Simulation summary

Sc<sub>3</sub>WO<sub>7</sub> (No. 20), (110)-oriented surface, terminated by half a layer of O, with 2 O and O beneath, from the bulk band edges by hybrid DFT (HSE06) => electron affinity 4.26 eV
C<sub>26</sub>H<sub>28</sub>CdN<sub>4</sub>O<sub>8</sub> (No. 2), (-111)-oriented surface, H-terminated, with H (out of C<sub>3</sub>H), C, HO (out of H<sub>2</sub>O<sub>2</sub>N), H (out of CH<sub>3</sub>), CH<sub>2</sub> (out of CH<sub>3</sub>), H, HO, HON (out of H<sub>2</sub>O<sub>2</sub>N), CH, H, CH<sub>2</sub>, 3 C (out of C<sub>3</sub>H), N, C<sub>3</sub>H and 3 C beneath, from the bulk band edges by r2SCAN+rVV10 => electron affinity 2.42 eV
BaMg<sub>2</sub>Sb<sub>2</sub> (No. 139), (101)-oriented surface, Sb-terminated, with Mg beneath, from the bulk band edges by hybrid DFT (HSE06) => electron affinity 3.93 eV
La<sub>2</sub>BiCuS<sub>5</sub> (No. 62), (001)-oriented surface, Cu-terminated, with S beneath, from the bulk band edges by DFT (r2SCAN) => electron affinity 3.89 eV
HgGa<sub>2</sub>Se<sub>2</sub> (No. 166), (0001)-oriented surface, Hg-terminated, with Se beneath, from the bulk band edges by hybrid DFT (HSE06) => electron affinity 3.90 eV
Ba2Bi2O5 (P21/c), (011) surface, ending in Bi over O, from the bulk band edges by hybrid DFT (HSE06) => electron affinity 1.54 eV
LaBiOS<sub>2</sub> (No. 129), (001)-oriented surface, S-terminated, with Bi beneath, from the bulk band edges by hybrid DFT (HSE06) => electron affinity 4.18 eV
koechlinite (Bi<sub>2</sub>MoO<sub>6</sub>), (100)-oriented surface, terminated by O (out of 3 O), with 2 O (out of 3 O) and O beneath, from the bulk band edges by hybrid DFT (HSE06) => electron affinity 4.61 eV
TmP5 (P21/m), (10-1) surface, ending in P over TmP2, from the bulk band edges by hybrid DFT (HSE06) (remark: 4f levels left out) => electron affinity 4.67 eV
In3AlSb4 (I-42m), (110) surface, ending in Sb over 2 In, from the bulk band edges by hybrid DFT (HSE06) => electron affinity 4.07 eV
Cs<sub>2</sub>KVF<sub>6</sub> (No. 166), (01-12)-oriented surface, KVF<sub>4</sub>-terminated, with F beneath, from the bulk band edges by r2SCAN+U => electron affinity 2.23 eV
Sr<sub>3</sub>EuRhO<sub>6</sub> (No. 167), (11-20)-oriented surface, terminated by 2 Sr, with 2 O beneath, from the bulk band edges by hybrid DFT (HSE06) => electron affinity 1.40 eV